Computed values

Within optB88-vdW//rev-vdW-DF2, the H-transfer step from adsorbed CH₃OH to the Mo(321) surface, CH₃OH* → CH₃O* + H* (remark: the same calculation in rev-vdW-DF2 missed its lab check) is found to have an activation barrier from the adsorbed reactant of 0.32 eV and an energy of the transition state relative to the gas-phase reactant of -0.73 eV. The band of the bend of SiH bonded to three Si (mixed with the rock of BH2 bonded to Ge and Si; the lower in wavenumber of 2 such; one mode per cell) at the reacting site after the step BH3(g) + H* → BH2* + H2(g) (at a surface Ge atom next to Si) on H-covered Si(001)-2×1 (2.4 nm² cell) was studied in r2SCAN+rVV10 (remark: not checked against measurements; this method's intensities are noisy on Si and Ge, and weak ones by twofold or more; the product may have lower forms), where its infrared intensity (per cell, field normal to the surface) equals 0.1 km/mol. The reaction Zn* + 2 F* + Hhfac(g) → Zn vacancy + ZnF(hfac)(g) + HF(g) at a top Zn atom (originally bonded to 4 F and 1 O) on fluorine-passivated wurtzite ZnO(10-10) with 11.9 fluorine atoms per nm² (simulation cell with a 1.34 nm² cross-section parallel to the surface) was studied in HSE06-D3(BJ)//r2SCAN+rVV10 (remark: r2SCAN+rVV10 missed its lab check on which materials etch; the surface is metastable, as it has a lower form), where its overall reaction energy per atom removed equals 2.07 eV. Within CCSD(T)//ωB97X-D3(BJ), the gas-phase dissociative ionization e⁻ + SiMe2(OSiMe3) → SiMe2 + OSiMe3⁺ (rearranged) + 2 e⁻ (remark: not checked against measurements) is found to have a thermochemical threshold energy at 0 K of 10.62 eV. gaseous MoMe2 (name: dimethylmolybdenum) was studied in binary-encounter-Bethe (BEB) theory on Hartree-Fock orbitals with an ωB97M-V threshold (remark: not checked against measurements; Hartree-Fock's electronic state may differ from DFT's), where its total electron-impact ionization cross section at 8 eV equals 0.0942 Å², its total electron-impact ionization cross section at 10 eV equals 0.412 Å², its total electron-impact ionization cross section at 12 eV equals 1.27 Å², its total electron-impact ionization cross section at 15 eV equals 2.80 Å², its total electron-impact ionization cross section at 20 eV equals 5.69 Å² and its total electron-impact ionization cross section at 30 eV equals 9.23 Å². Within ωB97X-D3(BJ), the gas-phase reaction Al(CH3CH(CH3)O)(CH3)2 + cyclo[OSiH2OSiH2OSiH2] → Al(OSiH2OSiH2OSiH2CH3)(CH3CH(CH3)O)(CH3) (second reactant: a molecular model of a siloxane ring of three Si; surface modeled: silica) (remark: the new group bends back onto the metal, which a surface may not allow) is found to have a reaction entropy at 298 K and 1 bar of -194.2 J/(mol K) and a zero-point contribution to the reaction enthalpy of 7.7 kJ/mol. Within transition-state theory on r2SCAN+rVV10, the reaction Ru(chd)(CO)3 → Ru(chd)(CO)2* + CO (Ru(chd)(CO)3 = tricarbonyl(1,3-cyclohexadiene)ruthenium) at a full inhibitor layer of butylphosphonic acid (bound by BuPO3H2 + OH* → PC4H10O3* + H2O; 3.4 per nm²) on amorphous SiO₂ surface with an OH density of 4.1 nm⁻² (in-plane cell area 1.45 nm², pressure of the gas 10 Pa) (remark: not checked against measurements; from a constrained structure, not a true saddle; one patch of a glass that a learned potential made; the final products' energy is unknown; the slab has a lower form; with estimated vibrations) is found to have a log10 of the net rate per site in s⁻¹, ignoring competing reactions (150 °C) of -41.1, a log10 of the net rate per site in s⁻¹, ignoring competing reactions (250 °C) of -33.3 and a log10 of the net rate per site in s⁻¹, ignoring competing reactions (350 °C) of -28.0. Within r2SCAN+rVV10, a (110)-stacked superlattice of perovskite-structured SrTiO₃ and LaAlO₃ (2/2 cation-plane stacking, stress-free, P2/m, pseudocubic a ≤ b) (remark: this method missed its lab check; omits the quantum motion that keeps real SrTiO3 non-polar) is found to have a soft-mode frequency along a of 156 cm-1, a soft-mode frequency along b of 156 cm-1, a soft-mode frequency along c of 157 cm-1, a soft-mode share of the ionic permittivity along a of 0.26, a soft-mode share of the ionic permittivity along b of 0.24 and a soft-mode share of the ionic permittivity along c of 0.69. [TiO(C₂H₃O₂)(OH)₃(H₂O)]²⁻(aq) (distorted octahedral, singlet, ligand bound by 1 carboxyl O; ligand, in any protonation state: acetate) was studied in B3LYP-D4/C-PCM with no outer waters, where its O-H bond length of the most positive H equals 0.969 Å, its zero-point energy equals 303.7 kJ/mol and its coordination number of Ti equals 6. A silicon–fluorine defect pair (Si_C–F_C) in 4H-CSi (4H host, C1-symmetric defect of net charge +3) was studied in r²SCAN (remark: the structure may be metastable in r2SCAN), where its bond length F-Si (the shortest at the defect) equals 1.807 Å and its net spin moment equals 0 μB. gaseous BH3(NHMe2)⁺ (doublet, cation of: (dimethylamine)trihydridoboron) was studied in ωB97X-D3(BJ), where its highest Hirshfeld spin population on one lone H on the central B equals 0.23 and its Hirshfeld spin population on the dimethylamine ligand equals 0.08. Within r2SCAN+rVV10, a NaCl-type MgO–BeO superlattice with (110) orientation (7/1 cation-plane sequence, zero-stress Pm cell) (remark: not checked against measurements) is found to have an effective coordination number of Be of 3, a largest displacement of Be from its ideal site of 0.87 Å and a largest displacement of O from its ideal site of 0.28 Å. The reaction Si-O + HCl → Si-Cl + H-O of one molecule with one Si-O bond in methylated silica glass (SiCOH) with three Si atoms per methyl group (simulation cell Si₃₀C₁₀O₅₅H₃₀) (at one 1.63 Å bond picked for a low product, with the attacked Si bonded to 3 O and 1 C, and the leaving O to 2 Si at an angle of 151° to the bond, in the product) was studied in r2SCAN+rVV10 (remark: the glass is a bond-switching model), where its Bader charge of the attacked Si equals 3.08 e, its Bader charge of the leaving O equals -1.46 e, its Bader charge of the molecule's Cl equals -0.77 e and its Bader charge of the transferred H equals 0.64 e. Within rev-vdW-DF2 on r2SCAN+rVV10 geometries, one Cu adatom on free-standing monolayer 1H-MoS₂ with two S vacancies, one per face at the closest possible separation, under 6% biaxial tensile strain (remark: the same calculation in r2SCAN+rVV10 missed its lab check) is found to have a binding energy (at its deepest site, against the free atom, positive if bound) of 3.32 eV, an energy relative to the free atom (at the transition state for passing through) of -3.09 eV, an energy relative to an adatom on the pristine sheet (at its deepest site) of -1.35 eV and an energy relative to an adatom on the pristine sheet (at the transition state for passing through) of -1.12 eV. A vacancy–aluminum defect pair (V_Ga–Al_Ga) in GaInO₄Zn in No. 10 (Ga and Zn ordered in rows, charge -2, spin 1/2, about Cs symmetry, nucleus: In with 6 O at 2.16 to 2.24 Å, 3.08 Å from the atom with the most spin) was studied in PBEsol on HSE06 geometries (remark: the isotropic part lacks core polarization), where its isotropic ¹¹⁵In hyperfine coupling a equals -11.6 MHz and its axial ¹¹⁵In hyperfine coupling b (A∥ = a + 2b) equals -0.32 MHz. interstitial C at the Σ5 (310)[001] symmetric tilt grain boundary in θ-CuAl2 (area per solute atom of 0.91 nm²) was studied in RPBE (remark: not checked against measurements), where its Rice-Wang change in the work of separation per solute atom (negative if embrittling) (solute at its most stable site on either fracture surface) equals -0.24 eV. near-interface V_O, SiO₂ on the polar faces of GaN (SiO₂/GaN interface #1 (Ga-polar, (0001)), 4.4 Å on the amorphous SiO₂ side, bonded to 2 Si) was studied in HSE06 (remark: one site in one model; a metastable level; a nearby site is lower; a lower state of another sort isn't counted; this method missed its lab check; includes rebonding), where its mass-weighted displacement ΔQ between the charge states (+1/0) equals 17.4 amu^½ Å. Within HSE06 on r2SCAN geometries, an In atom (neighbours O at 2.16, 2.17, 2.20, 2.25 and 2.26 Å; H at 1.86 Å; nearest metal In at 3.16 Å; 1.86 Å from the defect) at interstitial H (charge -1; as H on metal; nearest metals In at 1.9 Å, In at 2.1 Å, In at 3.0 Å, Zn at 3.3 Å and Ga at 3.6 Å) in In-Ga-Zn oxide (amorphous, 4:2:3 metal atomic ratio) (remark: such values missed their lab check, which had only other elements; a learned potential made the glass; usually not the lowest form at this charge; the sign means little, as η is near 1) is found to have a quadrupole coupling C_Q of ¹¹⁵In of 92 MHz and a field-gradient asymmetry η of 0.96. Within r²SCAN, a Ga atom (bonded to 4 O; 3.54 Å from the defect) at interstitial H (charge -1; as a hydroxyl; nearest metals Zn at 2.5 Å, Ga at 2.5 Å, In at 2.7 Å, Ga at 2.8 Å and Ga at 2.8 Å) in amorphous In-Ga-Zn oxide (In:Ga:Zn = 2:2:1) (remark: not checked against measurements; a learned potential made the glass; metals trap two of the electrons, and in HSE06 such forms are almost never as stable as charge +1; without the cell's charged background, about 0.2 eV higher per unit of positive charge; with the core hole its sign may differ) is found to have an initial-state Ga 1s binding-energy shift (relative to its element's mean in the defect-free film) of 0.53 eV and an initial-state Ga 1s binding-energy shift (relative to the same atom without the defect) of -0.01 eV. Within r2SCAN + harmonic transition-state theory, regular Si–O bond near the interface between amorphous SiO₂ and amorphous La₂O₃ on top of it (2.7 Å into the amorphous SiO2 from interface 1, total charge 0, reaction: Si-O + H2 → Si-H + H-O) (remark: one path at one site in one model; may include a change elsewhere in the stack; only H's modes are counted; no tunnelling; not checked against measurements) is found to have a kinetic isotope effect on the forward rate, hydrogen over deuterium (at 125 °C) of 1.7, a kinetic isotope effect on the forward rate, hydrogen over deuterium (at 400 °C) of 1.8, a kinetic isotope effect on the reverse rate, hydrogen over deuterium (at 125 °C) of 3.1 and a kinetic isotope effect on the reverse rate, hydrogen over deuterium (at 400 °C) of 2.0. the aqueous equilibrium [Zn(C2H5O7P2)(H2O)4]⁻ ⇌ [Zn(C2H4O7P2)(H2O)3]²⁻ + H2O + H⁺ (ligand, in any protonation state: 1-hydroxyethane-1,1-diphosphonate) was studied in PBE0-D3(BJ)/SMD//B3LYP-D4 with no outer waters and a literature proton hydration energy (remark: the same calculation in ωB97M-V/SMD missed its lab check; the method's mean absolute error on like measurements is 4.1 log units), where its pKa at 25 °C equals 11.1. Al/Pd-terminated B20 PdAl(210) with a flat, clean surface (termination whose top layer sits 0.21 Å above the next (Al/Pd) layer, primitive surface unit cell) was studied in r²SCAN (remark: not checked against measurements; leaves out conduction by topological surface states), where its fraction of electrons reflected into another band equals 0.40. F interstitial in a stack of monoclinic HfO₂(010) between two TiN(001) electrodes (depth in electrode 2.3 Å (from interface 1), sheet density 9.4×10¹³ cm⁻²) was studied in r²SCAN (remark: one site in one model; the defect moves or rebonds away from this site; not checked against measurements), where its formation energy at the electrode's Fermi level (against F2 molecules) equals 0.87 eV. An H atom (of a hydroxyl; nearest O at 0.966 and 2.18 Å; its O has Zn at 2.08 Å (which has 5 O), Zn at 2.15 Å (5 O), In at 2.32 Å (6 O)) at interstitial H (charge +1; as a hydroxyl; nearest metals Zn at 2.5 Å, Zn at 2.5 Å, Zn at 2.5 Å, In at 2.6 Å and Zn at 3.1 Å) in In-Ga-Zn oxide (amorphous, 1:3:6 metal atomic ratio) was studied in LAK on r2SCAN geometries (remark: such values missed their lab check, which had only other elements; a learned potential made the glass), where its quadrupole coupling C_Q of ²H equals 0.304 MHz and its field-gradient asymmetry η equals 0.03.